Q: What does PBEsol give for K6NI3 (space group Fm-3m)?
A: The formation energy is -0.77 eV/atom.

Task: estimate the LDA result for AuFeOS (space group Cmme) (remark: doubtful: it includes the strain energy of another functional's geometry).
Answer: formation energy -0.32 eV/atom

Task: estimate the r2SCAN result for MgSiP2 (space group Pna21) (remark: doubtful: it includes the strain energy of another functional's geometry).
Answer: formation energy -0.52 eV/atom

Q: What does r2SCAN+rVV10 give for GeSn3Zn2O6 (space group P4mm)?
A: The formation energy is -1.29 eV/atom.

Q: What does PBE+D3(BJ) give for SnMo3S8 (space group P-6m2)?
A: The formation energy is -0.74 eV/atom.

Task: estimate the r2SCAN result for TlSrWNbO6 (space group F-43m).
Answer: formation energy -2.49 eV/atom

Q: What does revPBE give for Zn2Ga2O5 (space group P63/mmc) (remark: doubtful: it includes the strain energy of another functional's geometry)?
A: The formation energy is -1.54 eV/atom.

Task: estimate the MACE-MPA-0 (machine-learned potential) result for CaBaTi2O6 (space group P4/mmm).
Answer: formation energy -3.23 eV/atom

Task: estimate the r2SCAN result for SnZrO3 (space group Pm-3m).
Answer: formation energy -2.52 eV/atom

Q: What does PBE give for Er5Pr4Cr10Ge10 (space group Immm)?
A: The formation energy is -0.35 eV/atom.

Q: What does revTPSS give for Sc2In3AlN6 (space group Amm2) (remark: doubtful: it includes the strain energy of another functional's geometry)?
A: The formation energy is -0.66 eV/atom.

Q: What does PBE give for ZrSi3Ge4 (space group Amm2)?
A: The formation energy is 0.23 eV/atom.

Q: What does PBE give for Ge3SSe5 (space group P3m1) (remark: doubtful: it includes the strain energy of another functional's geometry)?
A: The formation energy is -0.13 eV/atom.

Task: estimate the PBEsol result for Ca2Si2AsP2Cl3 (space group Cm).
Answer: formation energy -0.82 eV/atom

Q: What does LDA give for CdZnO2 (space group P4/mmm) (remark: doubtful: it includes the strain energy of another functional's geometry)?
A: The formation energy is -1.13 eV/atom.

Task: estimate the r2SCAN+rVV10 result for MgCdTe2 (space group I-42d) (remark: doubtful: it includes the strain energy of another functional's geometry).
Answer: formation energy -0.77 eV/atom

Task: estimate the PBE+D3(BJ) result for 1T-PtSe2 (space group P-3m1).
Answer: formation energy -0.38 eV/atom

Task: estimate the SevenNet-0 (machine-learned potential) result for BeMg3Hg3Te7 (space group R3m).
Answer: formation energy -0.48 eV/atom

Q: What does MACE-MPA-0 (machine-learned potential) give for ScGa2BN4 (space group P3m1)?
A: The formation energy is -0.64 eV/atom.

Task: estimate the rSCAN result for TaNbC2 (space group P-6m2) (remark: doubtful: it includes the strain energy of another functional's geometry).
Answer: formation energy -0.29 eV/atom

Task: estimate the PBE+rVV10L result for In2PAs (space group C2) (remark: doubtful: it includes the strain energy of another functional's geometry).
Answer: formation energy -0.19 eV/atom

Q: What does rSCAN give for ScVGe4 (space group F222) (remark: doubtful: it includes the strain energy of another functional's geometry)?
A: The formation energy is -0.25 eV/atom.

Task: estimate the PBE+rVV10L result for Nb2Mo2SSe7 (space group P3m1) (remark: doubtful: it includes the strain energy of another functional's geometry).
Answer: formation energy -0.77 eV/atom

Task: estimate the PBE result for SnSiO4 (space group I41md) (remark: doubtful: it includes the strain energy of another functional's geometry).
Answer: formation energy -1.83 eV/atom

Task: estimate the PBEsol result for SrCaAsCl (space group Pmmm).
Answer: formation energy -1.62 eV/atom

Task: estimate the rVV10 result for Al2B2N3P (space group Pmm2).
Answer: formation energy -0.59 eV/atom

Q: What does PBEsol+D3(BJ) give for Mg2CaCl6 (space group C2/m) (remark: doubtful: it includes the strain energy of another functional's geometry)?
A: The formation energy is -2.19 eV/atom.

Task: estimate the PBEsol result for Pd2GeSi (space group P21).
Answer: formation energy -0.43 eV/atom

Task: estimate the rev-vdW-DF2 result for SnZnS2 (space group R-3m).
Answer: formation energy -0.58 eV/atom

Task: estimate the optB86b-vdW result for Sc3Al2N5 (space group I4/mmm).
Answer: formation energy -1.80 eV/atom

Task: estimate the r2SCAN result for KLaHfTiO6 (space group F-43m).
Answer: formation energy -3.45 eV/atom

Q: What does PBEsol give for W2MoO9 (space group Cmmm)?
A: The formation energy is -2.11 eV/atom.